First-principles data

crystal, symmetry, case, functional, result
triclinic PdO₂F₅, "P1, #1", external pressure of 1 GPa, rev-vdW-DF2, reflectance at 589 nm 30.61 %; refractive index at 193 nm 0.196; extinction coefficient at 193 nm 0.836
Ti5Rh4Al, P4/mmm, on the lattice of Ti5Mo4Al, DFT-PBEsol, reflectance at 589 nm 48.25 %; refractive index at 589 nm 3.510; extinction coefficient at 589 nm 2.606; refractive index at 193 nm 0.889; extinction coefficient at 193 nm 2.551
tetragonal Pt₃AgCd₂, "P4/mmm, #123", with the lattice vectors of Pt₃AgZn₂, DFT-PBEsol, reflectance at 589 nm 58.08 %; refractive index at 589 nm 2.470; extinction coefficient at 589 nm 3.396; refractive index at 193 nm 1.589; extinction coefficient at 193 nm 1.565
hexagonal La₂PdAs₂, "P6₃/mmc, #194", external pressure of 0.5 GPa, AM05, reflectance at 589 nm 40.29 %; refractive index at 589 nm 3.553; extinction coefficient at 589 nm 1.753; refractive index at 193 nm 1.589; extinction coefficient at 193 nm 2.241
monoclinic VSn₂TaTe₇Se, "Pm, #6", external pressure of 2 GPa, r2SCAN+D3(BJ), reflectance at 589 nm 45.50 %; refractive index at 589 nm 2.850; extinction coefficient at 589 nm 2.469; refractive index at 193 nm 1.440; extinction coefficient at 193 nm 2.196
tetragonal VPt₈, "I4/mmm, #139", -, DFT-PBEsol, reflectance at 589 nm 75.60 %; refractive index at 589 nm 2.596; refractive index at 193 nm 1.293; extinction coefficient at 193 nm 1.526
TiAu3, Pmmn, -, r2SCAN+rVV10, reflectance at 589 nm 46.09 %; refractive index at 589 nm 3.163; extinction coefficient at 589 nm 2.478; refractive index at 193 nm 1.122; extinction coefficient at 193 nm 2.036
monoclinic HfZrI₄Cl₂, "C2, #5", -, rev-vdW-DF2, reflectance at 589 nm 14.82 %; refractive index at 589 nm 2.249; extinction coefficient at 589 nm 0.071; refractive index at 193 nm 2.235; extinction coefficient at 193 nm 1.225